When a Se atom (bonded to 2 H, and to Co of the surface) of intact adsorbed H2Se on clean CoSi2(111) surface with Si–Co–Si trilayer termination (surface concentration Γ = 0.91 nm⁻²) is calculated with r²SCAN ΔSCF on r²SCAN+rVV10 geometries (remark: not checked against measurements; at best metastable, as a reacted form is lower), the Se 3d5/2 CLS relative to Se coordinated to 2 H in an isolated H2Se molecule, with the pre-adsorption surface work function added is -1.06 eV, the Se 3d5/2 binding-energy shift excluding final-state relaxation, with the pre-adsorption surface work function added (reference: Se bonded to 2 H in gas-phase H2Se) is 2.45 eV and the relaxation contribution to the Se 3d5/2 chemical shift relative to Se bonded to 2 H in the free H2Se molecule, after addition of the adsorbate-free substrate's work function is -3.51 eV.
When a Se atom (bonded to 2 H, and to Cu of the surface) of intact adsorbed H2Se on bare Cu(111) (coverage 1.14 per nm²) is calculated with PBEsol ΔSCF on r²SCAN+rVV10 geometries (remark: not checked against measurements), the Se 3d5/2 CLS relative to Se coordinated to 2 H in an isolated H2Se molecule, with the pre-adsorption surface work function added is -1.36 eV.
When a Se atom (bonded to 2 Si) of gaseous bis(trimethylsilyl)selenium (Se(SiMe3)2) (isolated molecule) is calculated with RPBE ΔSCF on r²SCAN+rVV10 geometries (remark: its lab check passed, but lacked some of these elements), the Se 3d5/2 core-level shift with respect to Se bound to 2 H atoms in gaseous H2Se is -2.60 eV.
We ran r²SCAN ΔSCF on r²SCAN+rVV10 geometries on a Se atom (bonded to Si and 2 Ni of the surface) of reacted H2Se (split into Se (on Ni and Si) and 2 × H (on Si)) on clean (010)-oriented NiSi surface (Pnma convention, b shorter than a and c) (surface concentration Γ = 0.89 nm⁻²) (remark: not checked against measurements; the thin slab distorts; the surface is metastable, as it has a lower form; other products may be lower) and found that its Se 3d5/2 CLS relative to Se coordinated to 2 H in an isolated H2Se molecule, with the pre-adsorption surface work function added is -4.06 eV, its Se 3d5/2 binding-energy shift excluding final-state relaxation, with the pre-adsorption surface work function added (reference: Se bonded to 2 H in gas-phase H2Se) is 0.24 eV and its relaxation contribution to the Se 3d5/2 chemical shift relative to Se bonded to 2 H in the free H2Se molecule, after addition of the adsorbate-free substrate's work function is -4.30 eV.